intermetallic CaMg2In5 (space group #139) by r2SCAN (remark: metallic, and in good metals electrons carry most of the heat) → Pugh's ductility index (B/G) 2.06, v_l 3.59 km s⁻¹, sound velocity v_T (shear mode) 1.95 km s⁻¹, average elastic wave velocity v_m 2.17 km s⁻¹, T_D 223 K, minimum phonon thermal conductivity 0.50 W/m·K
N2 S1 Y3 (space group #164) by r2SCAN → Y–N nearest-neighbor distance 2.40 Å, Y–S nearest-neighbor distance 2.78 Å
B4 H16 U1 (space group #63) by r2SCAN+rVV10 → absolute difference between majority- and minority-spin VBM energies 2.01 eV, energy of the other spin channel's band edge above the conduction band minimum 0.99 eV
intermetallic Sr4CaMg (space group #15) by r2SCAN → μ_0M 0.008 T
RaSrCl4 (space group P4/mmm) by HSE06 → calculated energy gap 6.3 eV
CaH4C4O6 (space group C2221) by HSE06 → calculated energy gap 6.5 eV
Ce2 N5 P1 Sr1 (space group #140) by r2SCAN → average volume of strontium atoms by Bader partitioning 15.7 Å3, average volume of cerium atoms by Bader partitioning 15.9 Å3, average volume of phosphorus atoms by Bader partitioning 3.8 Å3, average volume of nitrogen atoms by Bader partitioning 13.8 Å3
intermetallic MnPt9In2 (space group #123) by r2SCAN + SOC → MAE per unit volume -0.83 MJ/m³, magnetocrystalline anisotropy energy -0.98 meV per magnetic atom, spin magnetisation 0.28 T
intermetallic SrLa3Pd8 (space group #160) by r2SCAN → real part of the dielectric function at 633 nm 2.2, imaginary part of the dielectric function at 633 nm 20
sodium thorium titanium telluride Na3ThTi2Te6 (space group #12) by r2SCAN+rVV10 → effective density of states in the valence band at 300 K 6e+19 cm^-3, energy separation to the next valence band of the same spin 0.23 eV, magnitude of the VBM offset between spin channels 0.91 eV
Fe2Ni8Pd (space group C2/m) by r2SCAN → μ_Fe 3.10 μ_B, μ_Pd 0.24 μ_B
Br2 C1 Lu2 (space group #164) by r2SCAN+rVV10 shifted to the HSE06 gap → calculated offset of the absorption onset above the band gap 0.24 eV, direct-transition absorption onset at α = 10 × 10⁴ cm⁻¹ 1.85 eV, direct contribution to the absorption coefficient at 589 nm 19 per μm, limiting efficiency of a 0.5-micrometre-thick solar cell based on the direct absorption spectrum 22.4 %
intermetallic Ca2Ga3Al (space group #69) by r2SCAN → ratio of absorption cross-section to particle volume for a small sphere suspended in water at wavelengths of 400 to 700 nm 17 μm²/μm³, ratio of absorption cross-section to particle volume for a small sphere suspended in water at wavelengths of 700 to 1350 nm 8.3 μm²/μm³
rubidium thallium protactinium selenide Rb3Tl2PaSe6 (space group #12) by r2SCAN+rVV10 → ω_p 1.21 eV, rms band velocity at the Fermi level 2.77 ×10⁵ m/s, ρ_0λ product 97.1 ×10⁻¹⁶ Ω m², minimum plasma frequency 0.13 eV, ω_p,max 1.62 eV, best-axis ρλ 56.4 ×10⁻¹⁶ Ω m²
cesium tetrafluoroberyllate (space group #62) by r2SCAN + SOC → spin splitting ΔE_VB 0.00 meV, valence-band spin-splitting coefficient α 0.00 eV Å, conduction band spin-splitting energy 0.00 meV, conduction-band spin-splitting constant α 0.00 eV Å
LaHf2Co2 (space group I4/mmm) by r2SCAN → calculated energy gap 0.0 eV
Tl4Sb2S5 (space group Cm), 121Sb Mössbauer spectrum by r2SCAN+rVV10 → average Mössbauer isomer shift (IS) referenced to InSb -3.06 mm/s
Pd2Pt9Sb (space group P4/mmm) by r2SCAN → n(Pd 4d) per atom summed over filled states 9.3, barycentre of the filled part of the Pd 4d band referenced to the Fermi energy -2.68 eV, n(Pt 5d) per atom summed over filled states 9.0, barycentre of the filled part of the Pt 5d band referenced to the Fermi energy -3.33 eV, n(Sb 5s) per atom summed over filled states 1.6, barycentre of the filled part of the Sb 5s band referenced to the Fermi energy -10.52 eV
As1 Ba2 Sb2 Sn2 (space group #12) by r2SCAN+rVV10 → average QTAIM charge of Ba 1.31 e, average QTAIM charge of Sn 0.28 e, average QTAIM charge of Sb -0.97 e, average QTAIM charge of As -1.27 e
Ti4Fe3Rh (space group P4/mmm) by r2SCAN → Ti–Fe nearest-neighbor distance 2.54 Å, Ti–Rh nearest-neighbor distance 2.68 Å
CuMgV2O7 (space group P2/c) by r2SCAN+U → n(Cu 3d) per atom summed over filled states 9.1, Cu 3d-band center vs. VBM (occupied states) -3.00 eV, n(V 3d) per atom summed over filled states 2.9, V 3d-band center vs. VBM (occupied states) -3.26 eV, n(O 2p) per atom summed over filled states 4.9, O 2p-band center vs. VBM (occupied states) -2.29 eV
intermetallic CdSnBi2 (space group #225) by r2SCAN+rVV10 → lightness in the CIE L*a*b* color space 90, a* -2, CIE 1976 b* coordinate -5, CIELAB chroma 5
Cl1 Ga1 I1 (space group #12) by r2SCAN+rVV10 → absolute value of the nuclear quadrupole coupling constant of iodine 805 MHz, maximum iodine nuclear quadrupole resonance (NQR) frequency 235 MHz, V_zz(Cl) 17.9 ×10²¹ V/m², quadrupole asymmetry parameter for chlorine 0.00, absolute value of the nuclear quadrupole coupling constant of chlorine 35.4 MHz, maximum chlorine nuclear quadrupole resonance (NQR) frequency 17.7 MHz
intermetallic TaRu5 (space group #65) by r2SCAN → λ_dip (reflectance) 530 nm, reflectance at the dip minimum 65 %